Computed values

With a tunnelling model on r²SCAN (VASP, relaxed, spin orbit: False), we obtain for Sb for Si in plane 5 (site 1, with 2 Ge and 2 Si as neighbours) at a contact of amorphous Ti0.50(Si,Ge)0.50 on Si0.5Ge0.5, sample 2 a log10 of the contact resistivity in Ω cm² of -9.54.
Calculations on a Σ17(410) grain boundary in Cu (structure 2) with S at interstitial sites 1 and 3 with PET-MAD (a learned potential, grain ang: 16, relaxed ang: 12) yield a segregation energy per defect of -1.04 eV and an excess volume of 1.39 Å.
Calculations on an atom of indium inserted among 2 Ti and 7 Si neighbours in a void of the amorphous Ti$_{0.50}$Si$_{0.50}$ contact film on Si (sample no. 25, site no. 2) with a tunnelling model on r²SCAN (VASP, relaxed, spin orbit: False) yield a log10 of the contact resistivity in Ω cm² of -8.76.
With HSE06 + SOC, we obtain for S substituted for Ge in an amorphous Ti$_{0.50}$(Si,Ge)0.50 contact layer on Si$_{0.5}$Ge$_{0.5}$ (wide sample 7, site 15, 5 Ti and 1 Ge neighbors) a segregation energy from the bulk of -3.33 eV and a shift of the electron barrier of -0.0367 eV.
Calculations on a 2-fold supercell of the (100) twist grain boundary (Σ = 5, second form) in molybdenum with a monovacancy on the small-volume site with PET-MAD (a learned potential) yield a segregation energy per defect of -1.57 eV, a boundary energy of 2.48 J/m² and an excess volume of 0.232 Å.
With r²SCAN (our DFT code), we obtain for O/Ir(111) at -2% strain a O adsorption energy at 1/4 ML of -1.62 eV and a change in work function at 1/4 ML of 0.51 eV.
With LDA (CP2K, unrelaxed, minimal basis), we obtain for a Σ11(113) Mo grain boundary with C segregated to interstitial site 3 a specific resistance of 0.5115 fΩ m².
With r²SCAN (our DFT code, on a learned potential's structure), we obtain for a Σ3(112) grain boundary in Co a specific resistance of 0.5468 fΩ m².
Calculations on the monolayer Pd/Au(111) surface with oxygen adsorbed from 300 L of O$_2$ at 600 K with PET-MAD (a learned potential) yield an adsorption energy of the last O atoms of -1.42 eV and a mean O adsorption energy of -1.98 eV.
Calculations on O/Cu(111) at +9% strain with the mean of r²SCAN and BEEF-vdW yield a O adsorption energy at 1/4 ML of -2.02 eV, a O adsorption energy from 1/4 to 1/2 ML of -0.966 eV, a O adsorption energy from 1/2 to 1 ML of 0.432 eV, a change in work function at 1/4 ML of 0.90 eV and an energy of swapping the top two layers under oxygen of 0.00 eV/atom.
With PET-MAD (a learned potential), we obtain for the elementary P diffusion step along the O–Si⁴⁺–O linkage around site no. 4 (θ(Si–O–Si) = 129°, 130°) at the model C Si(110)–SiO$_2$ interface subjected to -6.0% strain a formation energy relative to the atom in crystalline Si of 4.88 eV and an energy change in the hop of -0.384 eV.
Calculations on O hop at Si(001)/SiO$_2$ (interface model B, path O–Si⁴⁺–O around site 1, θ(Si–O–Si) = 123°, 150°) with PET-MAD (a learned potential) yield an energy change in the hop of -0.806 eV and a migration barrier of 0 eV.
With a tunnelling model on r²SCAN (VASP, relaxed, datasets: semicore), we obtain for the Ga-doped Si$_{0.5}$Ge$_{0.5}$/a-Ti$_{0.50}$(Si,Ge)0.50 junction (wide sample 9, dopant on Si site 2 in plane 1, next to 1 Ti + 1 Ge + 3 Si) a log10 of the contact resistivity in Ω cm² of -9.17.
Calculations on Se_Si in the film at the a-Ti$_{0.50}$Si$_{0.50}$/Si interface (sample 23, site 10, neighbors: 7 Ti, 1 Si) with PET-MAD (a learned potential, unrelaxed) yield a segregation energy from the bulk of -2.10 eV.
Calculations on Si diffusion at the SiO$_2$/Si(001) interface via the O–Si⁴⁺–O path (model A, hop around site 32, ∠Si–O–Si = 167° and 165°) with PET-MAD (a learned potential) yield a formation energy relative to the atom in crystalline Si of 4.66 eV and an energy change in the hop of 0.254 eV.
With the mean of r²SCAN and BEEF-vdW, we obtain for the monolayer Rh/Ru(0001) surface with oxygen adsorbed from 30 L of O$_2$ at 200 K an adsorption energy of the last O atoms of -1.68 eV and a mean O adsorption energy of -1.75 eV.